{"compound": "trigonal NbWSe3Te", "space_group": "P3m1", "method": "r2SCAN+rVV10", "mean atomic volume [Å3/atom]": 22.7}